Simulation summary

(110)-oriented cubic MgLaZnIn surface (F4̄3m), thickness t = 5.1 Å by HSE06 => WF 3.4 eV
(001)-oriented orthorhombic SrLa₅In₆ surface (Immm), thickness t = 8.3 Å by BLYP => WF 2.4 eV
(010)-oriented orthorhombic Sc₃SiSe₂ surface (Immm), thickness t = 10.8 Å by HSE06 => WF 3.4 eV
rhombohedral tin sesquiselenide (R3̄m), sheet, 2-layer-thick film by rVV10 => WF 5.3 eV
Ti3In2Se6 (C2/m), (010) surface, 5.3 Å film by GAM => WF 4.4 eV
(100)-oriented tetragonal ScCoC₂ surface (P4/nmm), thickness t = 15.0 Å by LDA => WF 4.2 eV
(110)-oriented orthorhombic MgLaNiAl surface (Cmc2₁), thickness t = 7.9 Å by HISS+SOC => WF 4.1 eV
(101)-oriented tetragonal Zr₂Ni₂Ag surface (P4/mbm), thickness t = 8.9 Å by LDA => WF 3.8 eV
Ti2Al3, (100) film, about 8 Å thick ({110} on the underlying cubic axes), with Mg for the outermost Al by PBEsol => WF 3.5 eV
(010)-oriented orthorhombic YbPd₂Si surface (Pnma), thickness t = 3.4 Å by r²SCAN => WF 4.4 eV
Ta₇Cr₆, (10-11) film, t ≈ 8 Å, outermost Cr atoms replaced with Co by r²SCAN (remark: doubtful) => WF 4.2 eV
TaNbN2 (P-62m), (10-10) surface, 10.3 Å film by r2SCAN+SOC => WF 4.4 eV
monoclinic TaMoS₃Se (Cm), sheet, 3-layer-thick film by rVV10 (remark: doubtful) => WF 5.9 eV
LaRhGa (P63/mmc), (11-20) surface, 8.7 Å film by r2SCAN+SOC (remark: doubtful: the cells may differ in a second way, such as a distortion that only some of them made, so their differences needn't come from the stated change) => WF 3.7 eV
(001)-oriented monoclinic Sc₅S₂ surface (C2/c), thickness t = 12.4 Å by HISS => WF 3.4 eV
Au3Sn2 (Fdd2), (010) surface, 3.5 Å film by TM => WF 4.4 eV
(100)-oriented tetragonal SrCuMnGe₂ surface (I4̄m2), thickness t = 6.3 Å by HISS (remark: doubtful) => WF 3.7 eV
(010)-oriented orthorhombic NbFeP surface (Pnma), thickness t = 7.1 Å by r²SCAN (remark: doubtful) => WF 4.3 eV
(0001)-oriented hexagonal MgGa₂ surface (P6₃/mmc), thickness t = 3.4 Å by mBEEF (remark: doubtful) => WF 4.3 eV
Mg4Ag5Zn, (110) film, about 9 Å thick, with Cd for the outermost Mg by PBEsol => WF 4.5 eV
(101̄0)-oriented hexagonal Ir₂B₃ surface (P6₃/mmc), thickness t = 5.4 Å by PBEsol => WF 5.3 eV
(110)-oriented tetragonal Zr₅Se₄ surface (I4/m), thickness t = 14.6 Å by HSE06 => WF 3.4 eV
(001)-oriented monoclinic Ni₃Si₄ surface (C2/m), thickness t = 13.5 Å by PBEsol => WF 4.5 eV
(110)-oriented tetragonal Sr₂Ca surface (I4/mmm), thickness t = 11.6 Å by r2SCAN+D4 => WF 2.6 eV